According to DFT-r2SCAN, CrGa3 in P42/mnm has a m_e* in the ab plane of 0.55 m₀ and a m_e* along c of 0.52 m₀. At the r2SCAN+rVV10 level, SrCaMgCl6 in P-31c shows a m_e* in the ab plane of 0.41 m₀ and a m_e* along c of 0.48 m₀. At the DFT-r2SCAN level, Bi2TeO5 in P21/c shows a m_e* at 12° from [10−1] of 1.8 m₀, a m_e*[010] of 2.7 m₀ and an effective mass of electrons at an angle of 22° to the normal of the ab plane of 3.1 m₀. At the DFT-r2SCAN level, Na3Np2MoN6 in C2/m shows a m_e*[010] of 0.30 m₀ and a m_e* along a of 0.34 m₀. At the r2SCAN+U level, CaLa9Cr5Ti5O30 in P1 shows an electron mass 8° off the a-axis of 12 m₀ and an electron effective mass at 8° from the b axis of 22 m₀. According to DFT-r2SCAN, BaPd2SnS4 in C2 has a m_e*[010] of 0.62 m₀, an electron mass in a direction 13° away from the perpendicular to the b–c plane of 0.75 m₀ and an effective electron mass at 13° to the c direction of 0.77 m₀. According to r2SCAN+rVV10, Na2LaCeSe4 in P2/m has an electron mass 5° off the a-axis of 6.6 m₀, a m_e*[010] of 7.0 m₀ and an effective mass of electrons at an angle of 5° to the normal of the ab plane of 8.2 m₀. At the DFT-r2SCAN level, Sr4GaNbO8 in P21/c shows a m_e*[010] of 0.60 m₀. According to DFT-r2SCAN, SrAg(CO3)2 in C2/c has a m_e* at 8° from [101] of 2.1 m₀, a m_e*[010] of 5.6 m₀ and a m_e* at 16° from [10−1] of 7.3 m₀. At the DFT-r2SCAN level, La3As2O7Br in P42/mnm shows a m_e* in the ab plane of 1.0 m₀ and a m_e* along c of 1.2 m₀. At the DFT-r2SCAN level, CaAc2H8 in Immm shows a m_e* along c of 0.54 m₀, a m_e* along a of 0.76 m₀ and a m_e*[010] of 0.90 m₀. At the r2SCAN+rVV10 level, CsMgInCl6 in P312 shows a m_e* in the ab plane of 0.96 m₀ and a m_e* along c of 1.0 m₀.